Computed values

compound; case; theory; remark; EB(Ir 4f7/2) (EF = 0, calibrated to one experimental line) [eV]; Ir 4f7/2 binding energy shift relative to the substrate peak [eV]
Ir(111) (clean surface); "surface Ir atom (bonded to 9 Ir, and to C of the adsorbate; 0.1 Å above the adsorbate-free surface's top heavy atom; one of 3 alike) beside intact adsorbed HfCp(NMe2)3, adsorbed at an areal density of 0.98/nm²"; RPBE ΔSCF on r2SCAN+rVV10 geometries; "its lab check passed, but had no case like this; partly dissociated, with a bond stretched by over 18%"; 60.49; -0.32